First-principles data

## Ga4Au3RhY2 (P-4m2)
r²SCAN results
minimum Au–Ga interatomic distance: 2.49 Å
minimum Rh–Ga interatomic distance: 2.53 Å
minimum Y–Au interatomic distance: 3.16 Å

## BiEu3O7 (P-1)
r²SCAN results
minimum Bi–O interatomic distance: 2.06 Å
minimum Eu–O interatomic distance: 2.22 Å

## KZnSb (P-6m2)
r2SCAN+rVV10 results
minimum Zn–Sb interatomic distance: 2.59 Å
minimum K–Zn interatomic distance: 3.70 Å

## AlZn8Cu6 (R-3)
r²SCAN results
minimum Cu–Zn interatomic distance: 2.44 Å
minimum Cu–Al interatomic distance: 2.45 Å

## Sn2GeAsP2 (Fmm2)
r²SCAN results
minimum Ge–As interatomic distance: 2.51 Å
minimum Sn–P interatomic distance: 2.59 Å

## Ti2Fe2Pt2GaAl (P-4m2)
r²SCAN results
minimum Pt–Al interatomic distance: 2.61 Å
minimum Ti–Pt interatomic distance: 2.61 Å
minimum Fe–Ga interatomic distance: 2.62 Å
minimum Ti–Fe interatomic distance: 2.62 Å

## NpCeLi2F8 (I-4)
r2SCAN+U results
minimum Li–F interatomic distance: 1.89 Å
minimum Ce–F interatomic distance: 2.38 Å
minimum Np–F interatomic distance: 2.38 Å

## CaMn4O8 (P-1)
r2SCAN+U results
minimum Mn–O interatomic distance: 1.88 Å
minimum Ca–O interatomic distance: 2.35 Å

## AuAg2MgY4 (R-3m)
r²SCAN results
minimum Y–Au interatomic distance: 3.00 Å
minimum Y–Ag interatomic distance: 3.04 Å
minimum Y–Mg interatomic distance: 3.23 Å

## Ca4GeSi (R-3m)
r²SCAN results
minimum Ca–Ge interatomic distance: 3.10 Å
minimum Ca–Si interatomic distance: 3.10 Å

## SnPb5Cl12 (C2/m)
r2SCAN+rVV10 results
minimum Sn–Cl interatomic distance: 2.87 Å
minimum Pb–Cl interatomic distance: 2.91 Å

## C10H11FeN4O3S (P-1)
r2SCAN+rVV10 results
minimum C–S interatomic distance: 1.73 Å

## IrNb3(PO4)6 (R3)
r²SCAN results
minimum P–O interatomic distance: 1.49 Å
minimum Nb–O interatomic distance: 1.94 Å
minimum Ir–O interatomic distance: 2.02 Å

## Pt3Cu3Al2 (Pmmm)
r²SCAN results
dNN(Cu–Cu): 2.59 Å
minimum Pt–Al interatomic distance: 2.61 Å
minimum Pt–Cu interatomic distance: 2.61 Å

## CuSmSrSe2S (Cmcm)
r²SCAN results
minimum Cu–S interatomic distance: 2.42 Å
minimum Cu–Se interatomic distance: 2.46 Å
minimum Sm–S interatomic distance: 2.80 Å
minimum Sr–S interatomic distance: 3.03 Å

## In3ErTb2Te6 (C2/m)
r2SCAN+rVV10 results
minimum Er–Te interatomic distance: 3.06 Å
minimum Tb–Te interatomic distance: 3.09 Å
minimum In–Te interatomic distance: 3.36 Å

## Ag6RhBa8 (R-3)
r²SCAN results
dNN(Ag–Ag): 2.95 Å
minimum Ba–Rh interatomic distance: 3.05 Å
minimum Ba–Ag interatomic distance: 3.33 Å

## CdCaRbF6 (Imma)
r²SCAN results
minimum Cd–F interatomic distance: 2.07 Å
minimum Ca–F interatomic distance: 2.23 Å
minimum Rb–F interatomic distance: 2.84 Å

## La3Pt8Ga (R3m)
r²SCAN results
minimum Pt–Ga interatomic distance: 2.60 Å
dNN(Pt–Pt): 2.71 Å
minimum La–Pt interatomic distance: 3.02 Å

## C21H15NS (P-1)
r2SCAN+rVV10 results
minimum C–H interatomic distance: 1.08 Å
minimum C–N interatomic distance: 1.30 Å
dNN(C–C): 1.36 Å
minimum C–S interatomic distance: 1.73 Å

## IrYH3 (Cmcm)
r²SCAN results
minimum Ir–H interatomic distance: 1.66 Å
minimum Y–H interatomic distance: 2.35 Å

## PdY2Ge3 (P6/mmm)
r²SCAN results
minimum Pd–Ge interatomic distance: 2.40 Å
minimum Y–Ge interatomic distance: 3.16 Å

## NiBa2F6 (P-3m1)
r2SCAN+U results
minimum Ni–F interatomic distance: 2.01 Å
minimum Ba–F interatomic distance: 2.77 Å

## ZnZr2ScO (P4/mmm)
r²SCAN results
minimum Sc–O interatomic distance: 2.14 Å
minimum Zr–O interatomic distance: 2.22 Å
minimum Zr–Zn interatomic distance: 3.08 Å